DFT results

| crystal | space group | functional | result |
|---|---|---|---|
| SrPtH4 | C2/c, No. 15 | r²SCAN+rVV10 | change of the mean refractive index with pressure 21.39 10⁻³ per GPa; largest stress-optic coefficient 19.06 per TPa; largest acousto-optic figure of merit for longitudinal sound 53.50 10⁻¹⁵ s³/kg; largest Brillouin figure n⁷p²/ρv 634 10⁻⁹ m² s/kg |
| TlGaO2 | C2, No. 5 | r²SCAN+rVV10 | change of the mean refractive index with pressure 16.31 10⁻³ per GPa; largest acousto-optic figure of merit for longitudinal sound 40.66 10⁻¹⁵ s³/kg; largest Brillouin figure n⁷p²/ρv 1025.7 10⁻⁹ m² s/kg |
| NdAlO3 | R-3c | r2SCAN | change of the mean refractive index with pressure 0.43 10⁻³ per GPa; largest stress-optic coefficient 9.50 per TPa; largest acousto-optic figure of merit for longitudinal sound 0.90 10⁻¹⁵ s³/kg; largest Brillouin figure n⁷p²/ρv 91.7 10⁻⁹ m² s/kg |
| CaSc2O4 | Pnma, No. 62 | r2SCAN | change of the mean refractive index with pressure 1.07 10⁻³ per GPa; largest stress-optic coefficient 1.48 per TPa; largest acousto-optic figure of merit for longitudinal sound 0.16 10⁻¹⁵ s³/kg; largest Brillouin figure n⁷p²/ρv 20.8 10⁻⁹ m² s/kg |
| Na4OI2 | I4/mmm, No. 139 | r²SCAN+rVV10 | change of the mean refractive index with pressure 12.42 10⁻³ per GPa; largest stress-optic coefficient 4.42 per TPa; largest acousto-optic figure of merit for longitudinal sound 3.99 10⁻¹⁵ s³/kg; largest Brillouin figure n⁷p²/ρv 88.0 10⁻⁹ m² s/kg |
| MgBeH4 | I41/amd, No. 141 | r²SCAN+rVV10 | change of the mean refractive index with pressure 3.35 10⁻³ per GPa; largest stress-optic coefficient 3.59 per TPa; largest acousto-optic figure of merit for longitudinal sound 0.96 10⁻¹⁵ s³/kg; largest Brillouin figure n⁷p²/ρv 108 10⁻⁹ m² s/kg |
| wakefieldite (YVO4) | - | r²SCAN+rVV10 | change of the mean refractive index with pressure 2.72 10⁻³ per GPa; largest stress-optic coefficient 15.67 per TPa; largest acousto-optic figure of merit for longitudinal sound 2.29 10⁻¹⁵ s³/kg; largest Brillouin figure n⁷p²/ρv 180 10⁻⁹ m² s/kg |
| Tl6Ti2O7 | C2/m, No. 12 | r²SCAN+rVV10 | change of the mean refractive index with pressure 78.24 10⁻³ per GPa; largest acousto-optic figure of merit for longitudinal sound 357.50 10⁻¹⁵ s³/kg; largest Brillouin figure n⁷p²/ρv 3032 10⁻⁹ m² s/kg |
| neodymium aluminum garnet (Nd3Al5O12) | - | r2SCAN | change of the mean refractive index with pressure 0.07 10⁻³ per GPa; largest stress-optic coefficient 1.80 per TPa; largest acousto-optic figure of merit for longitudinal sound 0.08 10⁻¹⁵ s³/kg; largest Brillouin figure n⁷p²/ρv 6.2 10⁻⁹ m² s/kg |
| BaSi2O5 | Pnma | r²SCAN+rVV10 | change of the mean refractive index with pressure 6.46 10⁻³ per GPa; largest stress-optic coefficient 4.00 per TPa; largest acousto-optic figure of merit for longitudinal sound 2.78 10⁻¹⁵ s³/kg; largest Brillouin figure n⁷p²/ρv 101.2 10⁻⁹ m² s/kg |
| Tl4WO5 | I4, No. 79 | r²SCAN+rVV10 | change of the mean refractive index with pressure 37.11 10⁻³ per GPa; largest stress-optic coefficient 18.23 per TPa; largest acousto-optic figure of merit for longitudinal sound 163.90 10⁻¹⁵ s³/kg; largest Brillouin figure n⁷p²/ρv 1838.3 10⁻⁹ m² s/kg |
| Cu3AlGeS5 | Cc | r2SCAN | change of the mean refractive index with pressure -11.13 10⁻³ per GPa; largest stress-optic coefficient 37.17 per TPa; largest acousto-optic figure of merit for longitudinal sound 58.76 10⁻¹⁵ s³/kg; largest Brillouin figure n⁷p²/ρv 596.9 10⁻⁹ m² s/kg |
| CaTiSiO5 | C2/c | r²SCAN+rVV10 | change of the mean refractive index with pressure 0.71 10⁻³ per GPa; largest stress-optic coefficient 8.16 per TPa; largest acousto-optic figure of merit for longitudinal sound 0.35 10⁻¹⁵ s³/kg; largest Brillouin figure n⁷p²/ρv 71.0 10⁻⁹ m² s/kg |
| CsRb3(SeH)2I2 | R3m, No. 160 | r²SCAN+rVV10 | change of the mean refractive index with pressure 44.26 10⁻³ per GPa; largest stress-optic coefficient 32.03 per TPa; largest acousto-optic figure of merit for longitudinal sound 55.80 10⁻¹⁵ s³/kg; largest Brillouin figure n⁷p²/ρv 312.1 10⁻⁹ m² s/kg |
| RbAlTe2 | I4/mcm | r²SCAN+rVV10 | change of the mean refractive index with pressure 46.09 10⁻³ per GPa; largest stress-optic coefficient 39.9 per TPa; largest acousto-optic figure of merit for longitudinal sound 80.66 10⁻¹⁵ s³/kg; largest Brillouin figure n⁷p²/ρv 1178.7 10⁻⁹ m² s/kg |
| Cu2GaAlSe4 | I-4 | r2SCAN | change of the mean refractive index with pressure -10.76 10⁻³ per GPa; largest stress-optic coefficient 33.46 per TPa; largest acousto-optic figure of merit for longitudinal sound 37.39 10⁻¹⁵ s³/kg; largest Brillouin figure n⁷p²/ρv 172.5 10⁻⁹ m² s/kg |
| NaGeTaO5 | C2/c, No. 15 | r²SCAN+rVV10 | change of the mean refractive index with pressure 2.88 10⁻³ per GPa; largest stress-optic coefficient 11.11 per TPa; largest acousto-optic figure of merit for longitudinal sound 2.84 10⁻¹⁵ s³/kg; largest Brillouin figure n⁷p²/ρv 101 10⁻⁹ m² s/kg |
| RbAuH3 | I4/mmm, No. 139 | r²SCAN+rVV10 | change of the mean refractive index with pressure 116.45 10⁻³ per GPa; largest stress-optic coefficient 235.3 per TPa; largest acousto-optic figure of merit for longitudinal sound 1806.88 10⁻¹⁵ s³/kg; largest Brillouin figure n⁷p²/ρv 9805.2 10⁻⁹ m² s/kg |
| CdZn2(CN2)3 | F222 | r2SCAN | change of the mean refractive index with pressure 5.01 10⁻³ per GPa; largest stress-optic coefficient 61.43 per TPa; largest acousto-optic figure of merit for longitudinal sound 3.14 10⁻¹⁵ s³/kg; largest Brillouin figure n⁷p²/ρv 195.9 10⁻⁹ m² s/kg |
| NaW2SbO8 | P1, No. 1 | r2SCAN | change of the mean refractive index with pressure 37.97 10⁻³ per GPa; largest acousto-optic figure of merit for longitudinal sound 102.29 10⁻¹⁵ s³/kg; largest Brillouin figure n⁷p²/ρv 1027.6 10⁻⁹ m² s/kg |
| CsHg2Cl5 | P21/m, No. 11 | r²SCAN+rVV10 | change of the mean refractive index with pressure 47.03 10⁻³ per GPa; largest stress-optic coefficient 59.2 per TPa; largest acousto-optic figure of merit for longitudinal sound 141.61 10⁻¹⁵ s³/kg; largest Brillouin figure n⁷p²/ρv 899.7 10⁻⁹ m² s/kg |
| CsYO2 | R-3m, No. 166 | r²SCAN+rVV10 | change of the mean refractive index with pressure 3.42 10⁻³ per GPa; largest stress-optic coefficient 3.91 per TPa; largest acousto-optic figure of merit for longitudinal sound 1.49 10⁻¹⁵ s³/kg; largest Brillouin figure n⁷p²/ρv 69.0 10⁻⁹ m² s/kg |
| Nd3Sc2Ga3O12 garnet | - | r2SCAN | change of the mean refractive index with pressure 0.10 10⁻³ per GPa; largest stress-optic coefficient 3.72 per TPa; largest acousto-optic figure of merit for longitudinal sound 0.27 10⁻¹⁵ s³/kg; largest Brillouin figure n⁷p²/ρv 15.4 10⁻⁹ m² s/kg |
| KI | Pm-3m | r²SCAN+rVV10 | change of the mean refractive index with pressure 29.16 10⁻³ per GPa; largest stress-optic coefficient 3.00 per TPa; largest acousto-optic figure of merit for longitudinal sound 16.16 10⁻¹⁵ s³/kg; largest Brillouin figure n⁷p²/ρv 188.2 10⁻⁹ m² s/kg |
| NaBiCl4 | P21212, No. 18 | r²SCAN+rVV10 | change of the mean refractive index with pressure 27.08 10⁻³ per GPa; largest stress-optic coefficient 38.4 per TPa; largest acousto-optic figure of merit for longitudinal sound 33.04 10⁻¹⁵ s³/kg; largest Brillouin figure n⁷p²/ρv 438 10⁻⁹ m² s/kg |
| K2SnCl2F2 | Pnma, No. 62 | r²SCAN+rVV10 | change of the mean refractive index with pressure 25.34 10⁻³ per GPa; largest stress-optic coefficient 5.60 per TPa; largest acousto-optic figure of merit for longitudinal sound 18.26 10⁻¹⁵ s³/kg; largest Brillouin figure n⁷p²/ρv 256.3 10⁻⁹ m² s/kg |
| NaInCl2 | Cm, No. 8 | r²SCAN+rVV10 | change of the mean refractive index with pressure 55.68 10⁻³ per GPa; largest stress-optic coefficient 89.65 per TPa; largest acousto-optic figure of merit for longitudinal sound 163.43 10⁻¹⁵ s³/kg; largest Brillouin figure n⁷p²/ρv 940 10⁻⁹ m² s/kg |
| BaTe2O4F2·H2O | C2/c, No. 15 | r²SCAN+rVV10 | change of the mean refractive index with pressure 18.77 10⁻³ per GPa; largest stress-optic coefficient 22.3 per TPa; largest acousto-optic figure of merit for longitudinal sound 26.46 10⁻¹⁵ s³/kg; largest Brillouin figure n⁷p²/ρv 271.1 10⁻⁹ m² s/kg |
| Zr3TiO8 | P21, No. 4 | r²SCAN+rVV10 | change of the mean refractive index with pressure 9.61 10⁻³ per GPa; largest stress-optic coefficient 17.9 per TPa; largest acousto-optic figure of merit for longitudinal sound 17.15 10⁻¹⁵ s³/kg; largest Brillouin figure n⁷p²/ρv 1073 10⁻⁹ m² s/kg |
| MgP2 | P41212, No. 92 | r²SCAN+rVV10 | change of the mean refractive index with pressure 7.86 10⁻³ per GPa; largest stress-optic coefficient 27.36 per TPa; largest acousto-optic figure of merit for longitudinal sound 6.30 10⁻¹⁵ s³/kg; largest Brillouin figure n⁷p²/ρv 655 10⁻⁹ m² s/kg |
| NaS2 | I-42d, No. 122 | r²SCAN+rVV10 | change of the mean refractive index with pressure 43.97 10⁻³ per GPa; largest stress-optic coefficient 37.9 per TPa; largest acousto-optic figure of merit for longitudinal sound 63.06 10⁻¹⁵ s³/kg; largest Brillouin figure n⁷p²/ρv 2312.3 10⁻⁹ m² s/kg |
| CsKI2 | P4/mmm, No. 123 | r²SCAN+rVV10 | change of the mean refractive index with pressure 39.50 10⁻³ per GPa; largest stress-optic coefficient 33.1 per TPa; largest acousto-optic figure of merit for longitudinal sound 36.80 10⁻¹⁵ s³/kg; largest Brillouin figure n⁷p²/ρv 295.1 10⁻⁹ m² s/kg |